Simulation summary

crystal; functional; remark; result
1L-PtTeS/1L-MoTeS; r2SCAN+rVV10 with HSE06 band edges; -; conduction band offset (PtTeS relative to MoTeS) -0.432 eV
1L-WSTe/1L-Mo₀.₅W₀.₅Te₂; r2SCAN+rVV10 with HSE06 band edges; -; conduction band offset (WSTe relative to Mo₀.₅W₀.₅Te₂) 0.623 eV
1L-hafnium disulfide/1L-zirconium diselenide; r2SCAN+rVV10 with HSE06 band edges; -; conduction band offset (HfS₂ relative to ZrSe₂) 0.0590 eV
1L-molybdenum ditelluride/1L-tungsten disulfide; r2SCAN+rVV10 with HSE06 band edges; -; conduction band offset (MoTe₂ relative to WS₂) 0.0701 eV
1L-gallium(II) sulfide/1L-hafnium disulfide; r2SCAN+rVV10 with HSE06 band edges; -; conduction band offset (GaS relative to HfS₂) 1.34 eV
HfNCl on SnS2; r2SCAN+rVV10 with HSE06 band edges; -; conduction band offset (HfNCl relative to SnS₂) 0.827 eV
1L-hafnium disulfide/1L-WSSe; r2SCAN+rVV10 with HSE06 band edges; -; conduction band offset (HfS₂ relative to WSSe) -1.52 eV
ZrSe2 on MoTe2; r2SCAN+rVV10 with HSE06 band edges; -; conduction band offset (ZrSe₂ relative to MoTe₂) -1.06 eV
1L-indium monoselenide/1L-ZnPS₃; r2SCAN+rVV10 with HSE06 band edges; -; conduction band offset (InSe relative to ZnPS₃) -0.737 eV
MoO3 on ZrNCl; r2SCAN+rVV10 with HSE06 band edges; unreliable, as it has next to no gap; conduction band offset (MoO₃ relative to ZrNCl) -2.06 eV
1L-platinum dioxide/1L-gallium(II) sulfide; r2SCAN+rVV10 with HSE06 band edges; -; conduction band offset (PtO₂ relative to GaS) -1.22 eV
1L-molybdenum diselenide/1L-PtTeS; r2SCAN+rVV10 with HSE06 band edges; -; conduction band offset (MoSe₂ relative to PtTeS) 1.26 eV
ZrS2 on MoSe2; r2SCAN+rVV10 with HSE06 band edges; -; conduction band offset (ZrS₂ relative to MoSe₂) -1.13 eV
1L-molybdenum disulfide/1L-PtTeS; r2SCAN+rVV10 with HSE06 band edges; -; conduction band offset (MoS₂ relative to PtTeS) 1.05 eV
Mo0.25W0.75Te2 on ZrSeS; r2SCAN+rVV10 with HSE06 band edges; unreliable, as it has next to no gap; conduction band offset (Mo₀.₂₅W₀.₇₅Te₂ relative to ZrSeS) 1.13 eV
1L-PtTeS/1L-Mo₀.₂₅W₀.₇₅S₂; r2SCAN+rVV10 with HSE06 band edges; -; conduction band offset (PtTeS relative to Mo₀.₂₅W₀.₇₅S₂) -1.28 eV